CsRh(SeO4)2 [No. 147]; DFT-r2SCAN; me*: 5.50 m_0
C6H12CaO12Zn [No. 15]; r2SCAN+rVV10; me*: 1.60 m_0
Rb2GeI2Cl2 [No. 139]; r2SCAN+rVV10; me*: 0.34 m_0
BaAg2SiTe3Se [P1]; r2SCAN+rVV10; me*: 0.40 m_0
KCuThS3 [No. 63]; DFT-r2SCAN; me*: 1.10 m_0
As2Se2S [No. 160]; r2SCAN+rVV10; me*: 0.21 m_0
Rb3La2YO6 [No. 12]; DFT-r2SCAN; me*: 0.68 m_0
CsCaTmCl6 [No. 149]; r2SCAN+rVV10; me*: 3.80 m_0
Ce6ZnSi2S14 [No. 143]; DFT-r2SCAN; me*: 15.00 m_0
Rb2KReO4 [No. 82]; DFT-r2SCAN; me*: 2.90 m_0
Co3OF5 [No. 31]; r2SCAN+U; me*: 16.00 m_0
C14H14O2S2 [P-1]; r2SCAN+rVV10; me*: 7.20 m_0
Sr2SnO(PO4)2 [No. 15]; DFT-r2SCAN; me*: 0.70 m_0
LiCa2NpSe4 [No. 10]; r2SCAN+rVV10; me*: 0.25 m_0
K3Ag3Bi2 [No. 166]; r2SCAN+rVV10; me*: 0.26 m_0
CsGaAsH [No. 156]; r2SCAN+rVV10; me*: 0.11 m_0
Ca2ZnAsP [No. 11]; DFT-r2SCAN; me*: 0.34 m_0
Rb2BaNp2O7 [I4/mmm]; DFT-r2SCAN; me*: 6.10 m_0
C14H16N10O8S2 [No. 2]; r2SCAN+rVV10; me*: 4.50 m_0
La3CrN5 [No. 140]; DFT-r2SCAN; me*: 1.10 m_0
Li4Tb3BiS8 [No. 166]; DFT-r2SCAN; me*: 0.59 m_0
LaAgSnTe3 [No. 11]; r2SCAN+rVV10; me*: 0.66 m_0
Nd2Mo4O15 [No. 2]; DFT-r2SCAN; me*: 42.00 m_0
Na2Nb4O7(SeO3)4 [No. 2]; DFT-r2SCAN; me*: 2.80 m_0
Fe4O(PO4)2 [P21/c]; r2SCAN+U; me*: 0.84 m_0
Sr3CoRuO6 [No. 15]; r2SCAN+U; me*: 6.70 m_0
KEuPS4 [No. 62]; r2SCAN+rVV10; me*: 1.00 m_0
C13H19ClO3 [No. 4]; r2SCAN+rVV10; me*: 38.00 m_0
Ra2CaWO6 [No. 225]; DFT-r2SCAN; me*: 0.84 m_0
C14H12BrNO [No. 4]; r2SCAN+rVV10; me*: 5.90 m_0
HfFeRuGe [No. 216]; DFT-r2SCAN; me*: 1.20 m_0
NaRaPS4 [No. 11]; r2SCAN+rVV10; me*: 0.88 m_0